formula; space group; functional; volume [Å³ per atom]
Ba2Pt5Hg; P2/m; r2SCAN; 25
Mg4CuAg3Sb4; I-4c2; r2SCAN; 22
V4Mn3Al; R3m; r2SCAN; 13
Ag2SnTe3; Cmc21; r²SCAN+rVV10; 33
TiPdPb; P-4; r2SCAN; 20
Li2MgNb4O8; P2/m; r2SCAN; 10
Ni3H2Se; P4/nmm; PBEsol; 10
Y3InO; Pm-3m; r2SCAN; 22